Task: estimate the r2SCAN+rVV10 result for Nd-doped wurtzite AlN with Nd on 4.17% of cation sites (relaxed lattice parameters and positions (zero stress), one Al46Nd2N48 SQS, no configurational averaging).
Answer: cell volume per cation 21.39 Å3, lattice constant ratio (c/a) 1.601 and mean wurtzite internal parameter u 0.3819

Task: estimate the r2SCAN+rVV10 result for antipolar orthorhombic (Pbca) HfO2 with Sc on 6.25% of the cation sites and F on 3.12% of the anion sites (stress-free, one quasi-random Hf30Sc2O62F2 cell).
Answer: cell volume per cation 32.89 Å3

Task: estimate the r2SCAN+rVV10 result for Sn-doped polar orthorhombic HfO2 (Pca2₁) with Sn on 12.5% of cation sites (σ = 0, Hf28Sn4O64 SQS (one configuration), homogeneous P reversal through Pbcm, O anions traversing the metal planes).
Answer: average volume per cation in the transition-state structure 32.31 Å3 and calculated VBM–CBM gap (at the transition state) 4.4 eV

Task: estimate the r2SCAN+rVV10 result for antipolar orthorhombic (Pbca) HfO2 with Ti on 6.25% of the cation sites (clamped to the polar phase's (001) plane at -3% biaxial strain, in its own lowest orientation, one quasi-random Hf30Ti2O64 cell).
Answer: cell volume per cation 32.19 Å3 and mean in-plane stress (tensile positive) -3.5 GPa

Q: What does r2SCAN+rVV10 give for wurtzite GaN co-doped with Zn (4.17% of cation sites) and Nb (2.08% of cation sites) (relaxed lattice parameters and positions (zero stress), one Ga45Zn2NbN48 SQS, no configurational averaging)?
A: The cell volume per cation is 22.79 Å3, the lattice constant ratio (c/a) is 1.626 and the mean wurtzite internal parameter u is 0.3771.

Task: estimate the r2SCAN+rVV10 result for antipolar orthorhombic Hf0.5Zr0.5O2 (Pbca) with 6.25 cat.% Al, 3.12 cat.% Si and charge-compensating oxygen vacancies (1.56% of O sites) (relaxed lattice parameters and positions (zero stress), one Zr15Hf14Al2SiO63 SQS, no configurational averaging).
Answer: cell volume per cation 32.76 Å3

Task: estimate the r2SCAN+rVV10 result for wurtzite Al0.67Sc0.33N with Gd on 2.08% of the cation sites (stress-free, one quasi-random Al31Sc16GdN48 cell, uniform polarization reversal through the layered hexagonal structure) (remark: 4f levels left out).
Answer: average volume per cation in the transition-state structure 22.33 Å3, c/a ratio at the transition state 1.292 and calculated VBM–CBM gap (at the transition state) 1.9 eV

Task: estimate the r2SCAN+rVV10 result for wurtzite GaN with 25% Sc on the cation sublattice, the Sc atoms filling neighboring basal planes in turn (free of stress, Ga36Sc12N48 per cell, easiest unconstrained route found for 180° polarization switching in 48 formula units).
Answer: average volume per cation in the transition-state structure 24.66 Å3, c/a ratio at the transition state 1.651 and calculated VBM–CBM gap (at the transition state) 2.5 eV

Q: What does r2SCAN+rVV10 give for Sc-doped wurtzite AlN with Sc on 8.33% of cation sites ((0001) epitaxial film, biaxial strain of +3%, alloy modelled by one Al44Sc4N48 SQS, spatially uniform P reversal passing through hexagonal BN-like layers)?
A: The average volume per cation in the transition-state structure is 19.39 Å3, the c/a ratio at the transition state is 1.321 and the calculated VBM–CBM gap (at the transition state) is 3.1 eV.

Task: estimate the r2SCAN+rVV10 result for vacancy-compensated Y-doped Pca2₁ Hf0.5Zr0.5O2, Y on 6.25% of cation sites and vacancies on 1.56% of O sites ((001) epitaxial film, +2% biaxial strain, alloy modeled by one Hf15Zr15Y2O63 SQS, polarization reversal of 32 formula units along the lowest path found without constraints).
Answer: average volume per cation in the transition-state structure 34.95 Å3 and calculated VBM–CBM gap (at the transition state) 3.9 eV

Task: estimate the r2SCAN+rVV10 result for boron-doped wurtzite AlN (25% of cation sites) with dopants only in alternate basal planes (Al36B12N48 cell at zero stress, uniform ferroelectric switching through the h-BN-like structure).
Answer: average volume per cation in the transition-state structure 18.52 Å3, c/a ratio at the transition state 1.304 and calculated VBM–CBM gap (at the transition state) 3.0 eV

Task: estimate the r2SCAN+rVV10 result for Al,Gd-codoped polar orthorhombic (Pca2_1) HfO2 with Al on 3.12% and Gd on 3.12% of the cation sites and compensating vacancies on 1.56% of the O sites (0 GPa, one Hf30AlGdO63 quasirandom supercell, lowest of the unconstrained ferroelectric switching paths found, 32 formula units) (remark: 4f levels left out).
Answer: average volume per cation in the transition-state structure 33.47 Å3 and calculated VBM–CBM gap (at the transition state) 4.7 eV

Task: estimate the r2SCAN+rVV10 result for polar orthorhombic (Pca21) Hf0.5Zr0.5O2 with La on 3.12% of the cation sites, Y on 3.12% of the cation sites and compensating vacancies on 1.56% of the O sites (stress-free, one quasi-random Hf15Zr15LaYO63 cell, uniform polarization reversal with oxygen crossing the cation planes, through Pbcm).
Answer: average volume per cation in the transition-state structure 33.22 Å3 and calculated VBM–CBM gap (at the transition state) 3.9 eV

Q: What does r2SCAN+rVV10 give for Ga-doped wurtzite Al0.83Sc0.17N with Ga on 50% of cation sites (0 GPa, one Ga24Al16Sc8N48 quasirandom supercell, lowest of the unconstrained ferroelectric switching paths found, 48 formula units)?
A: The average volume per cation in the transition-state structure is 23.32 Å3, the c/a ratio at the transition state is 1.600 and the calculated VBM–CBM gap (at the transition state) is 3.0 eV.

Task: estimate the r2SCAN+rVV10 result for manganese-doped o-HfO2 (Pbcn), dopant content 3.12% of cation sites, compensating oxygen-vacancy content 1.56% of oxygen sites (relaxed lattice parameters and positions (zero stress), one Hf31MnO63 SQS, no configurational averaging).
Answer: cell volume per cation 36.39 Å3 and total magnetization of the cell, spin only, initialized ferromagnetically 5 μ_B

Q: What does r2SCAN+rVV10 give for antipolar orthorhombic (Pbca) ZrO2 with Al on 6.25% of the cation sites, compensating vacancies on 1.56% of the O sites and uncompensated vacancies on 3.12% of the O sites (stress-free, one quasi-random Zr30Al2O61 cell)?
A: The cell volume per cation is 33.10 Å3.

Task: estimate the r2SCAN+rVV10 result for Pca21-phase ZrO2 with germanium on 6.25% of its cation sites and charge-uncompensated vacancies on 3.12% of its O sites (relaxed lattice parameters and positions (zero stress), one Zr30Ge2O62 SQS, no configurational averaging).
Answer: cell volume per cation 34.10 Å3 and ⟨δ_polar⟩ of the anions from fluorite sites 0.236 Å

Q: What does r2SCAN+rVV10 give for polar orthorhombic (Pca21) ZrO2 with Ca on 3.12% of the cation sites and Ta on 6.25% of the cation sites (stress-free, one quasi-random Zr29Ta2CaO64 cell)?
A: The cell volume per cation is 33.85 Å3 and the ⟨δ_polar⟩ of the anions from fluorite sites is 0.288 Å.

Q: What does r2SCAN+rVV10 give for vacancy-compensated Mg-doped Pca2₁ ZrO2, Mg on 3.12% of cation sites and vacancies on 1.56% of O sites ((111) epitaxial film, +3% biaxial strain, alloy modeled by one Zr31MgO63 SQS, polarization reversal of 32 formula units along the lowest path found without constraints) (remark: the polar phase is strongly distorted)?
A: The average volume per cation in the transition-state structure is 34.86 Å3 and the calculated VBM–CBM gap (at the transition state) is 4.2 eV.

Task: estimate the r2SCAN+rVV10 result for vacancy-compensated Y-doped Pca2₁ ZrO2, Y on 6.25% of cation sites and vacancies on 1.56% of O sites (in-plane lattice fixed to the polar phase's (001) plane at 0% biaxial strain, most stable orientation of this phase, one Zr30Y2O63 special quasirandom structure).
Answer: cell volume per cation 34.26 Å3 and mean in-plane stress (tensile positive) 0.0 GPa

Task: estimate the r2SCAN+rVV10 result for wurtzite AlN co-doped with Zn (8.33% of cation sites) and Si (8.33% of cation sites) ((0001) film, ε_xx = ε_yy = 0%, single SQS cell (Al40Zn4Si4N48)).
Answer: cell volume per cation 20.77 Å3, lattice constant ratio (c/a) 1.609, mean wurtzite internal parameter u 0.3806 and mean in-plane stress (tensile positive) -0.1 GPa

Q: What does r2SCAN+rVV10 give for antipolar o-Hf0.5Zr0.5O2 (Pbca) with 6.25% Sc cation substitution compensated by 1.56% vacancies on the O sublattice (in-plane lattice fixed to the polar phase's (111) plane at -3% biaxial strain, most stable orientation of this phase, one Hf15Zr15Sc2O63 special quasirandom structure)?
A: The cell volume per cation is 32.20 Å3 and the mean in-plane stress (tensile positive) is -12.7 GPa.

Task: estimate the r2SCAN+rVV10 result for polar orthorhombic (Pca21) Hf0.5Zr0.5O2 with Cd on 6.25% of the cation sites and compensating vacancies on 3.12% of the O sites (stress-free, one quasi-random Hf15Zr15Cd2O62 cell, uniform polarization reversal with oxygen crossing the cation planes, through Pbcm).
Answer: average volume per cation in the transition-state structure 33.12 Å3 and calculated VBM–CBM gap (at the transition state) 3.4 eV

Task: estimate the r2SCAN+rVV10 result for polar orthorhombic (Pca21) HfO2 with Fe on 12.5% of the cation sites and compensating vacancies on 3.12% of the O sites (stress-free, one quasi-random Hf28Fe4O62 cell, uniform polarization reversal with the polar and spacer layers swapping roles) (remark: the band's highest image may be no saddle; an electronic state is unsure; another path to the same state is lower).
Answer: average volume per cation in the transition-state structure 35.08 Å3 and calculated VBM–CBM gap (at the transition state) 1.9 eV